Calculated properties

crystal & space group & case & method & remark & result \\
\hline
Ti₂ZrGe & #86 & (001) facet & r²SCAN & - & work function Φ 3.77 eV \\
monoclinic Cu₂GeS₃ & #9 & (131̄) facet & r²SCAN & may be polar & surface energy 0.47 J m⁻² \\
Ti3NiAl2N & Fd-3m & - & r²SCAN & - & G-modulus 135 GPa; Young's modulus E 323 GPa \\
WCa₂SrN₄ & #61 & - & r²SCAN & - & magnetization M 0.00 Bohr magnetons per atom \\
ScMg5Pd6 & P2/m & - & r²SCAN & - & cell volume per atom 16.1 A^3/atom \\
TlLuS2 & R-3m & - & r²SCAN & - & enthalpy of formation -1.68 eV/atom \\
BaAgIn4 & Cmcm & - & r²SCAN & - & G-modulus 22 GPa; Young's modulus E 56 GPa \\
MnGdGe & #129 & - & r²SCAN & - & G-modulus 56 GPa; Young's modulus E 135 GPa \\
Ir₄Sm₃Si₄ & #71 & - & r²SCAN & - & D_calc 10.82 g/cm3; formation energy ΔE_cp relative to the most competing phases 3 meV per atom; N(E_F) 0.51 per eV per atom \\
Zn₃RhCa₂ & #166 & - & r²SCAN & - & enthalpy of formation -0.41 eV/atom \\
SnYGe & #63 & - & r²SCAN & - & enthalpy of formation -0.68 eV/atom \\
Li₂TeO₄ & #91 & (100) facet & RPBE & relaxed again to a volume 9% larger than its try's & RPBE ΔE_ads(*H) -0.40 eV \\